First-principles data

* monoclinic Li2ScOsO6 (P21/c): r2SCAN meta-GGA mean atomic volume 10.3 A^3/atom